Compound & Space group & System & Theory & Remark & Result \\
\hline
scheelite-type SmAsO4 & - & - & r²SCAN & - & maximum atom-resolved spin moment 4.843 μB \\
pyrochlore Lu2Ti2O7 & Fd-3m, no. 227 & -3% (001) biaxial strain & r²SCAN & - & computed energy gap 2.9 eV \\
Ba2TiRuO6 & P4/mmm, no. 123 & - & LDA & - & density of states N(E) averaged over approximately EF ± 0.2 eV 0.399 states/eV per atom; maximum atom-resolved spin moment 0.000 μB \\
Mn3IrN & P-4m2, no. 115 & - & PBEsol & - & density of states N(E) averaged over approximately EF ± 0.4 eV 0.588 states/eV per atom; maximum atom-resolved spin moment 2.957 μB \\
SbBN2 & Pmma, no. 51 & - & rev-vdW-DF2 & - & formation enthalpy 0.2 eV atom⁻¹ \\
MnVS4 & Cmmm, no. 65 & - & PBE & doubtful & density of states N(E) averaged over approximately EF ± 0.2 eV 0.670 states/eV per atom; DOS spin polarization near EF -28.35 %; maximum atom-resolved spin moment 2.365 μB \\
TaNbW2 & F-43m, no. 216 & pressure: 12 GPa & PET-OMAD-S (machine-learned potential) & - & minimum optical phonon frequency ω_min at the Γ point (imaginary modes negative) 160.9 cm^-1 \\
anatase-type ZrO2 & I41/amd, no. 141 & - & PBE & - & electron effective mass 0.62 m0 \\
ScTaPd2Si2 & R3m & - & PET-OMat-S (machine-learned potential) & - & bulk modulus K 140 GPa \\
Cr4Pb2O9F2 & C2/m, no. 12 & - & PBE+U & - & unit cell dimension a 14.55 angstrom; lattice constant b 3.804 angstrom; c 10.21 angstrom; β angle of the conventional unit cell 132.8 deg \\
W4SeTe7 & Pm & +1.5% biaxial strain in the (001) plane & PBE+D3(BJ) & - & V/N 24 Å3/atom \\
Rb2SiF6 & Fm-3m, no. 225 & uniaxial strain ε = +1% along [111] & PBEsol & - & strain energy per atom 0.104 meV atom⁻¹; longitudinal stress in uniaxial tension (+) or compression (−) 0.270 GPa \\